[HSE06 with spin–orbit coupling] BaBiSe2F (P4/nmm, No. 129), negative charge carriers (e⁻): Seebeck coefficient at 900 K (doping 1e+18 per cm³) = -245 μV/K, Seebeck coefficient at 900 K (doping 1e+19 per cm³) = -303 μV/K, Seebeck coefficient at 900 K (doping 1e+20 per cm³) = -171 μV/K, Seebeck coefficient at 900 K (doping 1e+21 per cm³) = -65 μV/K
[r2SCAN meta-GGA] Cu2CdGeSe3S (Cm, No. 8), temp. 300 K: median free path (heat carriers) = 160 nm, median speed (heat carriers) = 2.2 km/s, median lifetime (heat carriers) = 66 ps
[r2SCAN meta-GGA] Ca6CoN5 (P63/mcm): rms displacement along one axis at 0 K (Ca) = 0.049 Å, rms displacement along one axis at 0 K (Co) = 0.040 Å, rms displacement along one axis at 0 K (N) = 0.063 Å
[r2SCAN meta-GGA] olivine-type NaTmGeO4: strongest Raman line = 794 cm-1, strongest Raman line percent of area = 32, strongest Raman line efficiency = 78 ×10⁻⁹ per cm per sr, total Raman efficiency = 250 ×10⁻⁹ per cm per sr, mean electronic permittivity = 3.07
[HSE06 hybrid DFT] orthorhombic LaYO3 (Pnma), O 1s core level: binding energy from the valence band top = 525.84 eV
[r2SCAN meta-GGA] Ti3Pt4Sb4 (I-42m, No. 121): mean on site force constant (Ti) = 171 N/m, mean on site force constant (Pt) = 194 N/m, mean on site force constant (Sb) = 180 N/m
[r2SCAN meta-GGA] Mn5Si3-type V5Si3 (remark: without LO-TO splitting): top optical phonon = 489 cm⁻¹
[r2SCAN meta-GGA] Lu(CH3ON)2(HCO2)3 (C2): strongest infrared line = 1708 cm-1, strongest infrared line's intensity = 1697 km/mol, total infrared intensity = 13887 km/mol, highest polar longitudinal frequency = 3555 cm-1
[PBEsol+U] Ag5O2(PO4)2 (P-1, No. 2) (remark: has imaginary modes; without LO-TO splitting): top optical phonon = 1007 cm⁻¹
[r2SCAN meta-GGA] Cu9SbAs2S12 (I-42m, No. 121) (remark: may be too low, without LO-TO splitting): highest phonon frequency = 343 cm-1
[PBEsol with spin–orbit coupling] Sc2HfAl9 (P4/mmm, No. 123): electron phonon coupling lambda = 0.26, three lowest branches share of lambda = 18 %, superconducting temperature = 0.00 K, superconducting temperature anisotropic = 0.00 K, Sommerfeld coefficient with phonon enhancement = 12 mJ/(K² mol of formula units), states of both spins at Fermi level = 0.34 per eV per atom
[r2SCAN meta-GGA] MoAl4 (Cm, No. 8), temp. 600 K: median free path (heat carriers) = 8.7 nm, median speed (heat carriers) = 3.6 km/s, median lifetime (heat carriers) = 2.4 ps
[r2SCAN meta-GGA] LaMoN3 (R3c, No. 161), temp. 300 K: frequency below which heat is carried (50%) = 68 cm-1, frequency below which heat is carried (90%) = 319 cm-1
[r2SCAN meta-GGA] Cs4Cu3F10 (C2, No. 5): rms displacement along one axis at 298 K (Cs) = 0.141 Å, rms displacement along one axis at 298 K (Cu) = 0.113 Å, rms displacement along one axis at 298 K (F) = 0.143 Å
[r2SCAN+rVV10 and HSE06] CePdBi (F-43m, No. 216): highest polar longitudinal frequency = 142 cm-1
[HSE06 with spin–orbit coupling] MgSnN2 (Pna21, No. 33), valence-band holes: Seebeck coefficient at 600 K (doping 1e+18 per cm³) = 675 μV/K, Seebeck coefficient at 600 K (doping 1e+19 per cm³) = 478 μV/K, Seebeck coefficient at 600 K (doping 1e+20 per cm³) = 290 μV/K, Seebeck coefficient at 600 K (doping 1e+21 per cm³) = 145 μV/K